Relaxed structures from a DFT study of an O vacancy near the interface of orthorhombic HfO2(100) on amorphous SiO2

They can include metastable forms and reference structures, such as a clean host or a free molecule. Learned potentials proposed many of the starting structures, and made any amorphous part.

A periodic cell (Hf100O347Si74, charge -1, net moment 1 μB), relaxed in HSE06:
521
Lattice="11.312 11.2991 0 -11.2096 11.2991 0 0 0 25.829" pbc="T T T"
O -1.603 7.975 0.025
O -0.08 10.21 0.049
O -1.56 19.275 0.006
O -0.039 21.522 0.036
O -4.492 12.378 0.149
O 2.884 6.009 0.164
O -6.319 7.642 0.222
O 4.945 7.643 0.232
O 6.77 12.377 0.153
O 2.929 17.311 0.162
O 0.355 6.77 0.327
O -4.017 8.848 0.266
O 7.244 8.85 0.26
O -1.93 13.205 0.292
O 9.331 13.216 0.291
O 0.396 18.069 0.321
O -8.81 10.923 0.386
O 2.458 10.92 0.392
O -6.321 15.461 0.42
O 4.926 15.453 0.421
Hf -2.182 4.124 0.954
Hf 1.099 4.966 0.976
Hf -8.811 13.139 0.951
Hf 2.448 13.137 0.951
Hf -2.127 15.417 0.953
Hf 1.145 16.265 0.969
Hf -7.71 9.302 1.1
Hf 3.554 9.3 1.116
Hf 0.009 8.567 1.211
Hf 0.045 19.875 1.191
Hf 4.623 5.876 1.306
Hf -4.45 10.689 1.264
Hf 6.811 10.683 1.267
Hf 4.674 17.176 1.296
Hf -3.059 7.385 1.41
Hf -0.782 11.906 1.437
Hf 10.475 11.912 1.434
Hf -5.327 14.101 1.359
Hf 5.931 14.096 1.356
Hf -3.013 18.687 1.404
O 8.762 10.717 1.742
O -0.395 3.711 1.85
O -2.501 10.71 1.754
O -6.984 12.916 1.784
O 4.274 12.909 1.783
O -0.339 15 1.846
O -4.703 6.195 1.881
O 1.871 8.425 1.913
O -4.657 17.512 1.911
O 1.908 19.731 1.893
O 0.945 1.095 2.444
O 2.007 3.396 2.426
O -5.943 10.058 2.403
O 5.315 10.052 2.404
O 0.999 12.391 2.446
O -3.536 14.625 2.418
O 7.72 14.63 2.417
O 2.064 14.693 2.435
O -1.323 19.206 2.544
O -2.403 5.598 2.575
O -7.107 7.881 2.647
O -1.37 7.908 2.564
O -2.346 16.891 2.566
O 3.199 5.57 2.655
O 4.172 7.865 2.668
O -0.263 10.192 2.678
O -4.745 12.318 2.717
O 6.514 12.319 2.72
O 3.257 16.866 2.653
O -0.215 21.493 2.671
O 0.722 6.125 2.95
O 0.774 17.424 2.935
O -3.779 8.646 2.987
O 7.482 8.659 2.973
O -8.237 10.684 3.014
O 3.023 10.681 3.013
O -5.916 15.325 3.029
O 5.343 15.31 3.026
O -1.491 1.634 3.103
O -1.437 12.922 3.108
Hf 0.26 2.841 3.611
Hf -4.225 5.103 3.645
Hf -6.611 11.822 3.604
Hf 4.648 11.813 3.599
Hf 0.307 14.138 3.615
Hf -4.154 16.395 3.644
Hf 2.469 18.597 3.612
Hf 2.443 7.289 3.653
Hf -2.019 9.662 3.717
Hf 9.239 9.661 3.714
Hf 3.409 4.065 4.019
Hf -0.988 6.279 4.021
Hf -5.622 8.565 3.968
Hf 5.64 8.558 3.986
Hf -9.995 10.837 3.974
Hf 1.268 10.834 3.98
Hf -3.288 13.105 4.021
Hf 7.976 13.119 4.013
Hf 3.47 15.358 4.011
Hf -0.942 17.583 4.016
O -7.744 13.26 4.442
O -0.965 4.225 4.515
O -5.453 6.506 4.481
O 1.267 8.755 4.513
O -3.191 11.06 4.531
O 8.089 11.085 4.52
O 3.542 13.268 4.455
O -0.905 15.526 4.521
O 1.31 20.055 4.497
O 5.872 6.492 4.566
O 0.511 1.284 5.008
O -1.729 8.078 5.05
O -6.213 10.329 5.017
O 5.055 10.323 5.004
O 0.569 12.58 5.01
O -3.916 14.856 5.042
O 7.326 14.864 5.05
O -1.649 19.377 5.023
O 2.744 5.807 5.123
O 2.794 17.103 5.106
O 1.66 3.539 5.208
O -2.824 5.812 5.202
O -7.329 8.054 5.241
O -0.581 10.337 5.247
O 1.723 14.833 5.212
O -2.764 17.12 5.191
O -0.53 21.642 5.245
O 3.973 8.034 5.261
O -5.049 12.62 5.298
O 6.21 12.605 5.298
O 6.985 8.854 5.639
O 0.177 6.511 5.726
O -4.34 8.8 5.68
O -8.806 11.045 5.712
O 2.471 11.046 5.706
O -2.072 13.325 5.749
O 9.185 13.334 5.748
O -6.619 15.511 5.719
O 4.709 15.553 5.713
O 0.237 17.812 5.712
Hf 0.118 19.894 6.246
Hf -2.186 4.077 6.282
Hf 4.7 6.259 6.341
Hf 0.072 8.595 6.258
Hf -4.448 10.884 6.273
Hf 6.835 10.868 6.261
Hf -8.903 13.094 6.26
Hf 2.347 13.085 6.261
Hf -2.169 15.386 6.281
Hf 4.6 17.622 6.265
Hf 1.392 5.118 6.65
Hf -3.184 7.406 6.584
Hf -7.629 9.641 6.603
Hf 3.637 9.612 6.589
Hf -0.896 11.926 6.602
Hf 10.378 11.935 6.589
Hf 5.883 14.171 6.649
Hf 1.397 16.408 6.65
Hf -3.174 18.713 6.59
Hf -5.358 14.235 6.672
O -4.868 6.209 7.106
O 1.9 8.524 7.136
O 1.962 19.814 7.122
O -0.362 3.968 7.161
O -2.625 10.781 7.159
O 8.651 10.816 7.162
O -7.102 13.024 7.172
O 4.163 13.043 7.176
O -0.336 15.273 7.17
O 0.83 1.139 7.575
O -1.402 7.928 7.63
O -5.872 10.199 7.634
O 5.393 10.189 7.603
O 0.88 12.428 7.569
O -1.349 19.225 7.621
O 3.174 5.621 7.711
O 7.656 14.726 7.701
O 3.187 16.935 7.671
O -2.521 5.666 7.817
O -7.004 7.94 7.84
O -0.266 10.168 7.799
O -3.535 14.666 7.751
O -2.541 16.99 7.79
O -0.201 21.474 7.788
O 1.981 3.375 7.908
O 4.224 7.948 7.862
O -4.707 12.439 7.938
O 6.547 12.451 7.94
O 2.023 14.673 7.908
O 0.768 6.233 8.336
O -3.764 8.526 8.331
O 7.53 8.577 8.313
O 0.808 17.537 8.334
O -1.522 1.746 8.412
O -8.193 10.773 8.36
O 3.069 10.779 8.353
O -1.455 12.999 8.427
O 5.286 15.244 8.41
O -5.985 15.121 8.492
Hf 9.214 9.71 8.844
Hf -4.346 16.464 8.809
Hf 0.179 2.871 8.916
Hf -4.344 5.196 8.886
Hf 2.494 7.387 8.866
Hf -2.071 9.7 8.855
Hf 4.77 11.919 8.921
Hf -6.488 11.952 8.919
Hf 0.221 14.161 8.92
Hf 2.536 18.693 8.851
Hf -10.037 10.786 9.129
Hf 1.224 10.771 9.125
Hf -1.092 6.391 9.162
Hf 5.697 8.623 9.217
Hf -1.07 17.692 9.15
Hf 3.394 4.011 9.348
Hf -5.588 8.673 9.272
Hf -3.313 13.214 9.333
Hf 7.948 13.211 9.324
Hf 3.46 15.31 9.325
O 5.627 6.525 9.626
O 1.264 20.033 9.639
O -5.588 6.573 9.674
O 1.207 8.725 9.652
O -0.992 4.326 9.811
O -0.944 15.626 9.798
O 8.257 11.217 9.945
O -3.02 11.202 9.953
O -7.714 13.23 9.98
O 3.573 13.243 9.965
O 0.625 1.219 10.084
O 0.698 12.508 10.076
O -1.705 8.134 10.214
O -6.121 10.436 10.219
O 5.171 10.404 10.179
O 2.771 17.106 10.229
O -1.646 19.441 10.204
O 2.701 5.812 10.258
O -0.593 10.337 10.331
O -0.536 21.639 10.329
O -2.886 5.947 10.371
O -3.948 14.997 10.404
O 7.318 14.995 10.384
O -2.823 17.253 10.363
O -7.394 8.164 10.513
O 3.871 8.155 10.525
O 1.587 3.526 10.604
O -5.056 12.745 10.586
O 6.207 12.736 10.585
O 1.646 14.823 10.594
O 6.967 8.893 10.927
O -0.012 6.535 11.001
O -4.303 8.913 10.951
O 4.681 15.582 11.03
O 0.051 17.841 10.978
O -2.164 2.198 11.134
O -9.014 10.806 11.101
O 2.27 10.805 11.096
O -2.093 13.497 11.122
O -6.604 15.581 11.061
Hf 4.433 6.37 11.419
Hf 0.112 8.63 11.412
Hf 4.491 17.673 11.41
Hf 0.173 19.93 11.404
Hf -2.258 4.256 11.466
Hf -9.057 12.84 11.49
Hf 2.216 12.842 11.478
Hf -2.219 15.564 11.453
Hf -4.561 10.924 11.633
Hf 6.701 10.898 11.614
Hf -1.279 11.703 11.644
Hf 9.979 11.7 11.644
Hf 1.223 5.253 11.835
Hf -3.066 7.53 11.815
Hf 1.271 16.55 11.816
Hf -3.004 18.826 11.799
O -4.904 6.328 12.136
Hf -5.322 14.339 12.068
Hf 5.94 14.328 12.071
O -4.853 17.641 12.116
O 1.796 8.199 12.285
Hf 3.33 9.443 12.274
Hf -7.928 9.463 12.276
O 1.86 19.505 12.277
O -0.455 3.976 12.495
O -0.4 15.276 12.478
O 0.266 1.474 12.589
O -2.835 11.047 12.566
O 8.424 11.024 12.553
O 0.329 12.772 12.576
O 3 5.787 12.817
O 3.049 17.083 12.795
O -1.403 8.155 12.862
O -0.309 10.284 12.902
O -7.76 12.291 12.938
O 3.512 12.313 12.931
O -1.34 19.448 12.853
O -0.258 21.583 12.899
O -2.506 5.781 12.955
O -6.104 10.351 13.044
O 5.149 10.353 13.021
O -2.456 17.081 12.951
O -6.662 7.705 13.139
O 4.6 7.706 13.145
O 6.131 12.55 13.085
O -5.141 12.555 13.085
O 1.886 3.263 13.24
O 1.941 14.564 13.228
O -3.761 15.082 13.198
O 7.501 15.081 13.193
Si 0.273 2.861 13.389
Si 0.328 14.162 13.373
Si -5.182 7.192 13.546
Si 6.087 7.2 13.533
O -3.993 8.229 13.528
O 7.274 8.239 13.513
O -6.677 14.694 13.569
O 4.587 14.706 13.554
Si -6.436 11.806 13.741
Si 4.828 11.805 13.731
O 0.846 17.126 13.741
O 0.794 5.824 13.761
Si -0.955 9.256 13.989
Si -0.902 20.549 13.982
Si -3.468 5.131 14.11
Si -3.414 16.431 14.107
O -8.541 9.833 14.154
O 2.721 9.831 14.155
Si 2.271 6.099 14.302
Si 3.209 14.79 14.343
Si 2.323 17.398 14.282
Si 3.157 3.491 14.357
O -4.804 5.974 14.591
O -4.75 17.279 14.576
O 0.312 8.708 14.812
O -0.213 13.973 14.835
O 0.365 20.003 14.807
O -0.268 2.676 14.851
O -2.082 9.594 15.101
O 9.183 9.59 15.096
O 2.933 16.163 15.138
Si 1.939 20.196 15.148
O 2.88 4.862 15.156
O 2.533 7.412 15.178
Si 1.887 8.902 15.154
O 2.587 18.707 15.164
O -6.454 11.97 15.371
O 4.807 11.965 15.362
O 2.896 13.632 15.437
O -2.582 4.976 15.45
O -8.369 13.631 15.45
O -2.533 16.278 15.451
O -10.827 11.595 15.962
O 0.428 11.595 15.958
Si -0.236 1.762 16.177
Si -0.185 13.064 16.165
Si -7.122 13.117 16.332
Si 4.14 13.114 16.322
O -1.78 7.347 16.421
O -1.726 18.645 16.422
O -6.185 14.448 16.503
O 5.079 14.444 16.491
Si -2.072 8.936 16.594
O -1.736 12.867 16.57
O 9.525 12.856 16.584
Si -2.017 20.235 16.591
Si -1.883 5.763 16.69
O 1.81 9.513 16.675
Si -1.832 17.062 16.69
O 1.864 20.803 16.671
O -0.489 5.012 17.034
O -0.436 16.312 17.029
Si 0.577 10.455 17.122
Si 0.635 21.749 17.12
O 0.541 2.628 17.297
O 0.597 13.93 17.283
O -3.748 14.378 17.271
O 7.511 14.378 17.266
O -3.495 9.146 17.397
O 7.771 9.147 17.395
O -0.833 9.66 17.369
O -0.777 20.957 17.366
Si -5.205 14.886 17.707
Si 6.054 14.886 17.699
O -7.538 12.683 17.845
O 3.721 12.684 17.835
Si -2.555 13.469 17.818
Si 8.7 13.469 17.823
Si -0.226 3.807 18.096
O -2.668 5.564 18.072
Si -0.169 15.105 18.088
O -5.148 16.458 18.112
O 6.109 16.459 18.104
O -2.613 16.861 18.074
O -10.343 11.273 18.478
O 0.903 11.283 18.479
O -1.581 3.096 18.669
O -3.19 12.255 18.656
O 8.056 12.262 18.665
O -1.521 14.392 18.665
Si -4.208 8.906 18.86
Si 7.06 8.906 18.859
Si -3.963 5.804 18.965
O -5.673 14.06 19.011
O 5.582 14.063 19.003
Si -3.905 17.102 18.969
O -5.821 9.053 19.154
O 5.448 9.053 19.154
O 0.647 4.312 19.329
O -3.983 7.373 19.257
O 7.287 7.373 19.258
Si -6.971 13.152 19.307
Si 4.285 13.153 19.299
O 0.707 15.611 19.319
O 1.26 6.879 19.666
O 1.309 18.18 19.664
O -3.49 9.933 19.881
O 7.782 9.931 19.88
Si 0.328 10.919 19.943
Si -2.795 11.382 19.949
Si 8.469 11.384 19.949
Si 0.383 22.222 19.94
O -1.22 11.242 20.03
O 10.046 11.257 20.011
O 0.537 9.342 20.052
O -6.501 11.852 20.114
O 4.755 11.853 20.107
O 0.581 20.643 20.061
O 3.326 13.962 20.343
Si 1.204 16.718 20.349
O -3.828 5.062 20.385
Si 1.15 5.419 20.356
O -8.195 8.703 20.381
O 3.072 8.702 20.377
O -7.93 13.962 20.351
O -3.771 16.362 20.391
Si 1.538 8.21 20.546
Si 1.584 19.51 20.549
Si -6.59 8.779 20.578
Si 4.676 8.78 20.576
O 2.623 5.09 20.89
O 2.678 16.391 20.884
O -10.225 11.745 21.119
O 1.034 11.737 21.124
O -3.237 12.193 21.248
O -6.143 15.648 21.195
O 5.117 15.638 21.197
O -6.078 7.437 21.326
O 5.185 7.439 21.328
O 8.034 12.182 21.257
Si 3.554 3.897 21.402
Si 3.601 15.193 21.398
O 0.238 16.799 21.649
O 0.185 5.507 21.656
O -6.22 9.915 21.674
O 5.044 9.919 21.67
Si -6.531 11.486 21.693
Si 4.729 11.49 21.687
Si -4.642 15.92 21.673
Si 6.618 15.916 21.669
O 1.066 7.925 22.071
O 1.111 19.219 22.072
O -3.993 14.566 22.239
O 7.276 14.565 22.232
O -7.955 11.756 22.341
O 3.306 11.756 22.338
Si -3.977 12.972 22.411
Si 7.286 12.972 22.41
Si -9.526 11.966 22.542
Si 1.734 11.959 22.546
O -5.467 12.366 22.528
O 5.792 12.374 22.518
O -4.773 5.772 22.804
Si 0.456 6.612 22.818
O -4.721 17.074 22.808
Si 0.503 17.903 22.814
Si -5.804 7.024 22.871
Si 5.457 7.026 22.873
O 3.347 3.663 22.995
O 3.389 14.96 22.99
O 1.374 2.138 23.139
O 1.419 13.429 23.142
O 4.083 6.695 23.634
O 4.134 17.99 23.631
O -0.901 6.761 23.671
O -5.094 8.219 23.727
O 6.162 8.224 23.729
O -10.019 10.883 23.651
O 1.249 10.874 23.656
O -0.856 18.047 23.664
O 1.621 6.219 23.845
O -3.125 12.712 23.764
O 8.131 12.714 23.767
O 1.669 17.514 23.841
Si 2.497 2.849 24.115
Si 2.543 14.144 24.114
Si 2.875 18.255 24.65
Si 2.826 6.957 24.657
O -7.907 13.039 24.942
O 3.352 13.038 24.94
O 2.66 8.479 25.161
Si -5.391 8.677 25.232
Si 5.865 8.679 25.233
Si -10.11 11.067 25.236
Si 1.158 11.056 25.242
O 2.71 19.779 25.15
Si -1.106 6.435 25.263
Si -3.3 13.222 25.261
Si 7.958 13.225 25.263
Si -1.062 17.731 25.256
O 1.871 3.576 25.48
O -0.618 4.793 25.517
O 1.918 14.873 25.479
O -0.571 16.088 25.514
O -6.059 10.099 25.621
O 5.2 10.101 25.626
O -3.787 14.719 25.616
O 7.467 14.721 25.618
O 0.587 1.231 25.753
O -2.655 5.893 25.805
O 0.64 12.52 25.754
O -2.609 17.189 25.805
